Calculated properties

ScIn6GaN8 [C2/m], neutral N interstitial, 32-atom cell, from the pure elements by BEEF-vdW (remark: doubtful: it includes the strain energy of another functional's geometry) → formation energy E_f 2.89 eV
W3S2Te4 [P-6m2] by r²SCAN+rVV10 → cell volume per atom 23.7 A^3/atom
BeZnTe2 [Pna2_1, no. 33] by HLE17 → electron effective mass m* 0.30 m_0
ruthenium trioxide [P6_322, no. 182] by DFT-PBEsol → DOS near EF (about ±0.4 eV) 0.441 states/eV per atom